Computed values

amorphous InGaZnO<sub>4</sub>, O atom (neighbours Ga at 1.90 Å (which has 6 O), In at 2.03 Å (4 O), In at 2.09 Å (6 O)), pristine, quenched model 4, 1 eV broadening, energies calibrated against the measured ZnO peak | r2SCAN with half a core hole (remark: not checked against measurements; a learned potential made the glass) | O K-edge σ<sub>abs</sub> at peak 1 of 4: 0.66 Mb | O K-edge absorption cross section at the 2nd of 4 peaks: 0.95 Mb | photoabsorption cross-section σ at the 3rd of 4 O K-edge peaks: 0.98 Mb | cross section at the 4th of 4 maxima in the O K-edge XANES: 0.39 Mb